{"compound": "polar orthorhombic (Pca21) Hf0.5Zr0.5O2 with La on 3.12% of the cation sites and F on 1.56% of the anion sites", "system": "stress-free, one quasi-random Zr16Hf15LaO63F cell", "method": "r2SCAN+rVV10", "average anion off-centring along the polar direction, relative to the fluorite sites [Å]": 0.283}
{"compound": "hydroxylated m-ZrO2(001) (7.5 μ-OH per nm²)", "system": "band of the bend of OH bonded to two Zr (mixed with the rock of CH3 bonded to Si; the lower in wavenumber of 2 such; 3 modes per cell) at the reacting site after the step O-H* + SiMe3(NMe2) → O-SiMe3* + HNMe2, 1.1 nm² per periodic cell", "method": "r2SCAN+rVV10", "remark": "such values missed their lab check in r2SCAN+rVV10; the product may have lower forms; less sure, as it couples to atoms that were held", "harmonic wave number of the lowest-energy mode in the band [cm^-1]": 614, "maximum harmonic wavenumber among the band's modes [cm^-1]": 676, "ν̃_harm (E ⊥ surface) [cm^-1]": 642, "harmonic vibrational frequency (E ∥ surface) [cm^-1]": 634}